Calculated properties

According to rev-vdW-DF2, N(CH3)2-precovered (3.3 nm⁻²), Si-terminated NbSi2(10-12) with adsorbed NbBr5 (1.53 nm² surface supercell) (remark: the layer rearranges into a higher form than its reference, and a lower one may exist; it may split as it lands; the search may have missed a lower arrangement of the layer) has a nearest surface Si distance from adsorbate Nb of 2.57 Å, a nearest surface Nb distance from adsorbate Br of 2.81 Å, a nearest surface Si distance from adsorbate Br of 2.51 Å and a longest Nb-Br bond length in the adsorbate of 2.79 Å.